| formula | case | method | Wiberg bond order from Pb to the ligand's sulfuryl O | lowest Pb–H2O bond order (Wiberg) | max Wiberg BO for Pb–aqua bonds |
|---|---|---|---|---|---|
| [Pb(SO₄)(H₂O)₃] species in an aqueous medium | distorted seesaw, singlet, ligand bound by 1 sulfuryl O; ligand, in any protonation state: sulfate | ωB97M-V/SMD//B3LYP-D4 with no outer waters | 0.36 | 0.21 | 0.28 |